First-principles data

| crystal | symmetry | system | method | ΔEf [eV/atom] |
|---|---|---|---|---|
| PbSiSe2Te | - | free-standing 2D crystal | rVV10 | -0.04 |
| Zn3S2Se | Cm | Cm order | LDA | -0.81 |